When an In atom (bonded to 6 O; 3.76 Å from the defect) at interstitial H (charge +1; as a hydroxyl; nearest metals Ga at 2.4 Å, Ga at 2.5 Å, Zn at 2.7 Å, Ga at 3.0 Å and Ga at 3.1 Å) in amorphous form of InGaZnO₄ is calculated with r2SCAN (remark: not checked against measurements; a learned potential made the glass; without the cell's charged background, about 0.2 eV higher per unit of positive charge; with the core hole its sign may differ), the In 1s XPS binding energy shift (initial-state approximation) referenced to the mean of all In sites in the defect-free film is -0.04 eV and the initial-state ΔBE(In 1s) vs. the same atom without the defect is -0.10 eV.